Calculated properties

r²SCAN molecular dynamics predicts that the recoil ejection of Br from the surface of Br-modified Si(100) (13.5 Br atoms/nm² added to the clean p(2×2) buckled-dimer surface) (kick along the outward normal to the Br atom, which has 1 Br-Si bond to the surface and is outermost, 1.18 nm² cell at 0 K, one trajectory after a recoil of 5.369 eV) has a kinetic energy of the Br along the normal (at 15.6 fs) of 4.46 eV, a kinetic energy of the Br along the normal (at 33.2 fs) of 3.16 eV, a kinetic energy of the Br along the normal (at 50.58 fs) of 2.19 eV, a kinetic energy of the Br along the normal (at 78.3 fs) of 1.19 eV, a kinetic energy of the Br along the normal (at 110.1 fs) of 0.62 eV and a kinetic energy of the Br along the normal (at 157.79 fs) of 0.36 eV.
r²SCAN molecular dynamics predicts that the recoil ejection of Br from the surface of Br-for-OH exchanged (1.7 nm⁻²) reconstructed amorphous InGaZnO₄ with OH (kick along the outward normal to the Br atom, which has 1 Br-Ga bond to the surface and lies 0.85 Å below the highest atom, 1.16 nm² cell at 0 K, one trajectory after a recoil of 5.108 eV) (remark: a learned potential made the glass) has a kinetic energy of the Br along the normal (at 14.8 fs) of 4.50 eV, a kinetic energy of the Br along the normal (at 31.3 fs) of 3.47 eV, a kinetic energy of the Br along the normal (at 49.3 fs) of 2.55 eV, a kinetic energy of the Br along the normal (at 71.8 fs) of 1.75 eV, a kinetic energy of the Br along the normal (at 98.8 fs) of 1.15 eV and a kinetic energy of the Br along the normal (at 131.8 fs) of 0.84 eV.